DFT results

tetragonal SrCa2Cu (P4mm) by LDA => volume 30.8 Å³ per atom
monoclinic InAl3Ga3P4Sb3 (Cm), ε_biax = +1.5% in the (001) plane by HSE06 => volume 24.9 Å³ per atom
monoclinic As2SSe2 (C2/m) by vdW-DF2 => volume 27.7 Å³ per atom
monoclinic LuFCl2 (C2/c), under an applied pressure of 4 GPa by BLYP+D3 => volume 18.9 Å³ per atom